Simulation summary

[r²SCAN+rVV10] CuSbF₅ (C2/c): elastic constant (C11) = 58.6 GPa, elastic constant (C12) = 14.1 GPa, elastic constant (C13) = 33.8 GPa, elastic constant (C22) = 55.3 GPa, elastic constant (C23) = 28.4 GPa, elastic constant (C33) = 122 GPa
[r2SCAN] BaMnS₃ (Pnma): field gradient Vzz (Ba) = 8.13 ×10²¹ V/m², field gradient's asymmetry (Ba) = 0.15, quadrupole coupling size (Ba) = 46.4 MHz, highest NQR line (Ba) = 23.3 MHz, field gradient Vzz (Mn) = -1.05 ×10²¹ V/m², field gradient's asymmetry (Mn) = 0.17
[r2SCAN] PtGeSe (P2₁/c): electrons per atom (filled shells, Se 4p) = 4.4, band centre from the Fermi level (filled shells, Se 4p) = -4.08 eV
[r2SCAN] Ba2Pd6InSi (R-3m): interband ε2 (0.5 eV) = 56, interband ε2 (0.75 eV) = 44, interband ε2 (1 eV) = 29, interband ε2 (1.25 eV) = 30, interband ε2 (1.5 eV) = 23, interband ε2 (2 eV) = 16
[r²SCAN+U+rVV10] TlSnVBr6 (P312): formation energy = -0.9 eV/atom
[r²SCAN+rVV10] Mg₂In₂Bi (P4/mbm): unscreened plasma energy of free electrons = 6.53 eV, least unscreened plasma energy over polarisations = 5.88 eV, lowest plasmon = 11.71 eV, plasmonic quality −ε1/ε2 at 633 nm = 1.9, sunlight absorbed by an opaque piece = 15 %, daylight through a 10 nm film = 20 %
[r2SCAN] TiNb2Sn (Ama2): sizes of spin moments (with spin-orbit coupling, Ti) = 0.35 μB
[r2SCAN] PbHg3F8 (Pm-3m): mean Bader basin volume (Pb) = 19.6 Å³, mean Bader basin volume (Hg) = 17.6 Å³, mean Bader basin volume (F) = 13.2 Å³